DFT results

Formula, Space group, Method, Volume [Å³ per atom]
TaNb2Au6, R-3m, OFR2, 17
TiRhNi2, No. 123, MACE-MPA-0 (machine-learned potential), 13
K2LiF3, No. 15, HSE06, 16
V3Al, P4/mmm, PBEsol, 14
In2Ga2P3Sb, No. 35, PET-OMAD-S (machine-learned potential), 25
PtPd2Ga, No. 123, rev-vdW-DF2, 15
CoPtCu, No. 44, EAM (force field), 12
CdPbSeTe, P3m1, PET-OMat-S (machine-learned potential), 38